Calculated properties

- orthorhombic CoPTe (Pmn2$_{1}$, no. 31), neutral vacant phosphorus site, 24-atom supercell, referenced to the pure elements: SevenNet-l3i5 (machine-learned potential) energy of formation 1.84 eV
- tetragonal Sr$_{2}$MgPd$_{4}$Sb$_{3}$ (P$\bar{4}$m2, no. 115), neutral vacant antimony site (5-fold site), 30-atom supercell, referenced to the pure elements: OFR2 (remark: doubtful: it includes the strain energy of another functional's geometry) energy of formation 2.87 eV
- tetragonal BaFeRhP$_{2}$ (I$\bar{4}$m2, no. 119), (100) face, thickness t = 7.7 Å: PBEsol γ$_{surf}$ 1.41 J/m2
- hexagonal Ti$_{4}$C$_{2}$SbP (P$\bar{6}$m2, no. 187), neutral vacant phosphorus site, 32-atom supercell, referenced to the pure elements: AM05 (remark: doubtful: it includes the strain energy of another functional's geometry) energy of formation 2.80 eV
- trigonal Pd$_{2}$Si (P31m, no. 157), nickel-for-silicon substitution (site 2 of 2), 1 of 9 replaced: HSE06 near-Fermi-level density of states (DOS, window half-width ≈ 0.4 eV) 0.271 states/eV per atom
- monoclinic Zr$_{2}$TaSeS$_{4}$Te (Cm, no. 8): r2SCAN+D3(BJ) E$_{f}$ -1.44 eV per atom
- monoclinic Al$_{5}$P$_{2}$As$_{3}$ (C2, no. 5), (100) face, thickness t = 17.7 Å: PBEsol γ$_{surf}$ 1.50 J/m2
- cubic VWMoRu (F$\bar{4}$3m, no. 216), (110) face, thickness t = 10.8 Å: r2SCAN+SOC γ$_{surf}$ 2.91 J/m2
- tetragonal Rh$_{5}$PdSe$_{8}$ (I$\bar{4}$m2, no. 119), neutral selenium antisite on the rhodium site (4-fold site), 28-atom host supercell: r2SCAN near-Fermi-level density of states (DOS, window half-width ≈ 0.4 eV) 0.520 states/eV per atom
- Mg2Ru2P (P4/mbm), (100) surface, 9.0 Å film: HSEsol calculated band-gap energy 0.00 eV
- monoclinic GaAl$_{2}$P$_{2}$As (Cm, no. 8), neutral vacant phosphorus site (next to 2 Al and 2 Ga), 36-atom host supercell: PBEsol+D3 (remark: doubtful) net magnetic moment of the simulation cell (spin only) 0.079 μB, largest single-site spin moment (m$_{max}$) 0.017 μB
- monoclinic Ga$_{2}$SSe$_{2}$ (Cm, no. 8), (010) face, thickness t = 5.6 Å: LDA (remark: doubtful: it includes the strain energy of another functional's geometry) γ$_{surf}$ 0.61 J/m2
- monoclinic Sr$_{2}$Ru$_{3}$O$_{8}$ (C2/m, no. 12), (110) face, thickness t = 5.4 Å: HSE06 valence band maximum below the vacuum level 4.58 eV
- tetragonal K$_{2}$MgGeSe$_{4}$ (I$\bar{4}$2m, no. 121): r2SCAN (remark: doubtful) reciprocal of the direction-averaged inverse hole effective mass 1.262 m_0
- orthorhombic Mg$_{2}$Ag$_{2}$BiSb (Imma, no. 74): r2SCAN+D3(BJ) E$_{f}$ -0.18 eV per atom
- orthorhombic Pd$_{2}$SnP (Pnma, no. 62): HISS near-Fermi-level density of states (DOS, window half-width ≈ 0.4 eV) 0.214 states/eV per atom
- monoclinic Hg$_{2}$Zn$_{8}$S$_{2}$Te$_{5}$Se$_{3}$ (C2, no. 5): optPBE-vdW cell volume per atom 27.4 Å^3/atom
- monoclinic Ba$_{3}$Sr$_{2}$SnS$_{6}$ (C2, no. 5): r2SCAN E$_{f}$ -2.08 eV per atom
- monoclinic Hf$_{3}$Zr$_{2}$N$_{5}$ (Cm, no. 8): TM near-Fermi-level density of states (DOS, window half-width ≈ 0.4 eV) 0.343 states/eV per atom
- MoSi2-type OsAl$_{2}$, (101) face, thickness t = 8.9 Å: LAK workfunction 4.36 eV
- orthorhombic BaCd$_{2}$ (Imma, no. 74), rubidium-for-barium substitution, 1 of 8 replaced: vdW-DF-cx (remark: doubtful: it includes the strain energy of another functional's geometry) substitution energy 1.10 eV
- tetragonal Fe$_{2}$Pt (I4$_{1}$/amd, no. 141), (001) face, thickness t = 11.3 Å: r2SCAN workfunction 4.61 eV
- CsAgZrF6 (P312), neutral F vacancy, 54-atom cell: LDA net magnetic moment of the simulation cell (spin only) 1 μB, largest single-site spin moment (m$_{max}$) 0.522 μB
- Pd5CuGa6 (Cmmm), (010) surface, 19.5 Å film: HSE06 near-Fermi-level density of states (DOS, window half-width ≈ 0.2 eV) 0.268 states/eV per atom
- tetragonal Hf$_{3}$CN$_{2}$ (P4/mmm, no. 123), lead-for-hafnium substitution (next to 2 C and 4 N), 1 of 24 replaced: r2SCAN (remark: doubtful) substitution energy 7.78 eV
- tetragonal In$_{3}$Ga$_{3}$Al$_{2}$P$_{8}$ (P$\bar{4}$, no. 81): r2SCAN length of lattice vector a 5.632 angstrom, cell length c 11.21 angstrom
- tetragonal La$_{2}$Mo$_{2}$O$_{7}$ (I4$_{1}$/amd, no. 141), nitrogen-for-oxygen substitution (next to 4 La), 1 of 28 replaced: r2SCAN near-Fermi-level density of states (DOS, window half-width ≈ 0.4 eV) 0.262 states/eV per atom, spin polarization P close to the Fermi level 99.92 %, net magnetic moment of the simulation cell (spin only) 15 μB, largest single-site spin moment (m$_{max}$) 1.272 μB
- hexagonal Zr$_{3}$O (P6$_{3}$22, no. 182), (11$\bar{2}$0) face, thickness t = 14.0 Å: SevenNet-0 (machine-learned potential) γ$_{surf}$ 1.85 J/m2
- rhombohedral Ru$_{2}$RhCoAl$_{4}$ (R3m, no. 160), copper-for-ruthenium substitution (8-fold site), 1 of 8 replaced: r2SCAN substitution energy 0.42 eV
- hexagonal IrRh$_{3}$Cu$_{3}$ (P6$_{3}$/m, no. 176), (0001) face, thickness t = 6.5 Å: vdW-DF3-opt2 workfunction 5.40 eV
- hexagonal Zr$_{4}$RuAlC$_{2}$ (P$\bar{6}$m2, no. 187), (11$\bar{2}$0) face, thickness t = 8.1 Å: MS1 (remark: doubtful: it includes the strain energy of another functional's geometry) γ$_{surf}$ 1.94 J/m2
- monoclinic Y$_{4}$Fe$_{4}$InGa (C2/m, no. 12): PBEsol E$_{f}$ -0.23 eV per atom